Calculated properties

a free-standing (011) film of 7 cation layers cut from non-polar orthorhombic (Pbcn) ZrO2, indexed on a 5.0 × 5.6 × 5.2 Å cell, bare by r2SCAN+rVV10 (remark: not checked against measurements; the Pbcn crystal isn't quite a minimum; it may have no barrier to the lower form; only metastable; the k-mesh can miss a band edge) => E_vac − E_CBM averaged over both faces 1.67 eV